Simulation summary

| Formula | Space group | Case | Functional | E_vac − E_VBM [eV] |
|---|---|---|---|---|
| BH3Na | P-1 | (010) surface plane, t_film = 12.7 Å | DFT (PBEsol) | 4.82 |
| MgZn3Te4 | - | (11-20) film, about 11 Å thick, with Se for the outermost Te | DFT (r2SCAN) | 5.60 |
| K2NiF4-type Ca2SiO4 | I4/mmm | (001) surface, 5.8 Å film | DFT (PBEsol) | 4.06 |
| Ag2SrTe2 | P-3m1 | (11-20) surface plane, t_film = 11.6 Å | DFT (PBEsol) | 4.32 |
| AlBAs2 | P-4m2 | (100) surface, 12.8 Å film | hybrid DFT (HSE06) | 5.06 |
| S2Sc2Te | Immm | (010) surface plane, t_film = 5.1 Å | EV93 | 5.29 |
| BeCN2 | I-42d | (110) surface plane, t_film = 8.1 Å | hybrid DFT (HSE06) | 7.38 |
| CdGeK2Se4 | I-42m | (100) surface plane, t_film = 11.9 Å | DFT (PBEsol) | 5.68 |
| S4SnZr | Cm | ultrathin sheet, 2 layers thick | r²SCAN+D3(BJ) | 6.92 |
| Mg3WO6 | P21/c | (010) surface, 10.6 Å film | MS1 | 5.83 |
| LiTaO2 | P63/mmc | (11-20) surface, 4.3 Å film | TASK | 2.92 |
| BGa2N2P | Imm2 | (100) surface plane, t_film = 9.6 Å | PBEsol+D3 | 5.36 |